Calculated properties

SrCaMgP2 (#36), conduction-band electrons; r2SCAN + SOC; Seebeck coefficient at 900 K and a carrier concentration of 1e+18 cm⁻³: -554 uV/K; Seebeck coefficient at 900 K and a carrier concentration of 1e+19 cm⁻³: -358 uV/K; Seebeck coefficient at 900 K and a carrier concentration of 1e+20 cm⁻³: -178 uV/K; Seebeck coefficient at 900 K and a carrier concentration of 1e+21 cm⁻³: -78 uV/K
ordered Sc0.5Al0.5N (#26), conduction-band electrons; r2SCAN + SOC; maximum power factor divided by relaxation time at 300 K: 14 ×10¹⁰ W/(m K² s); maximum power factor divided by relaxation time at 600 K: 36 ×10¹⁰ W/(m K² s); maximum power factor divided by relaxation time at 900 K: 56 ×10¹⁰ W/(m K² s)